First-principles data

Formula & Space group & Functional & Shear modulus G [GPa] & Young's modulus of elasticity [GPa] \\
\hline
Ag$_2$BeSnTe$_4$ & #82 & r2SCAN+rVV10 & 17 & 47 \\